Computed values

## OH-terminated α-cristobalite SiO2(101) with 4.9 OH nm⁻² as single silanols, reaction Mg-O-H* + AlMe3 → Mg-O-AlMe2* + CH4 (next cycle's ligand exchange; following O-H* + MgCp2 → O-Mg(C5H5)* + CpH and then O-Mg(C5H5)* + H2O → O-Mg(OH)* + CpH; the grafted Mg is bonded to two O and one OH of the surface), 1.63 nm² cell
rev-vdW-DF2//r²SCAN+rVV10 results
remark: r2SCAN+rVV10 missed its lab check on barriers; other bonds change too; the reference surface relaxed to a lower form; the starting fragment isn't quite the equation's; the surface rearranged as it relaxed
intrinsic activation energy (adsorbed state to transition state): 1.08 eV

## β-phase Si3N4(0001) at coverages of 6.0 NH2 nm⁻² and 6.0 NH nm⁻², reaction N-Si(SiCl3)Cl2* + NH2 → N-Si(SiCl3)Cl(NH2)* + Cl (ligand's substitution by a radical; following N-H* + Si2Cl6 → N-Si(SiCl3)Cl2* + HCl; the grafted Si is bonded to one NH of the surface; SiCl3 = trichlorosilyl), 1.50 nm² cell
rev-vdW-DF2//r²SCAN+rVV10 results
remark: not checked against measurements; a barrierless path may exist
energy barrier from the path's initial state: 0.33 eV
E(TS) − E(separated reactants): 0.11 eV

## Si0.5Ge0.5(100)-(2×1), with one H on each dimer atom, etch step (*Ge)(*Si)Si(OH)2 + H2O(g) + H2O(g) → (*Si)Si(OH)3 + *GeH + H2O(g) (H2O breaking the Si-Ge back bond, with a second H2O as the proton's relay; once the site has reacted with 1 H2O), at the Si that starts bonded to O at 1.64, O at 1.65, Si at 2.36 and Ge at 2.40 Å, whose 2.40 Å bond breaks, 1.22 nm² cell
HSE06-D3(BJ)//r²SCAN+rVV10 with a ωB97M-V cluster correction results
remark: r2SCAN+rVV10 missed its lab check on barriers; one random arrangement of the alloy
barrier height ΔE‡ above the adsorbed pre-reaction complex: 1.30 eV
ΔE‡ measured from the separated reactants: 0.32 eV
reverse barrier from the adsorbed products: 1.34 eV

## Ge(111), with one H on each top Ge atom, etch step (*Ge)SiCl3 + HCl(g) → *GeH + SiCl4(g) (HCl breaking the last Si-Ge back bond), 1.25 nm² cell
rev-vdW-DF2//r²SCAN+rVV10 results
remark: r2SCAN+rVV10 missed its lab check on barriers
barrier height ΔE‡ above the adsorbed pre-reaction complex: 1.78 eV
ΔE‡ measured from the separated reactants: 1.59 eV
reverse barrier from the adsorbed products: 2.05 eV
max(E_later − E_earlier) over all pairs of states on the reaction pathway, desorption included: 1.78 eV

## dimerized Si(100)-(2×1) with one terminal Si-I bond per dimer atom, etch step (*Si)2(*SiI)SiI + Cl2(g) → (*Si)2SiICl + *SiICl (Cl2 breaking the Si-Si dimer bond), 1.18 nm² cell
r²SCAN+rVV10 results
remark: this method missed its lab check on barriers; a lower path may exist; includes the strain of a crowded layer; the saddle may be that of another motion
barrier height ΔE‡ above the adsorbed pre-reaction complex: 1.65 eV
ΔE‡ measured from the separated reactants: 1.42 eV
backward barrier from a reaction intermediate: 1.17 eV
effective barrier (largest energy rise from an earlier to a later state along the pathway): 1.65 eV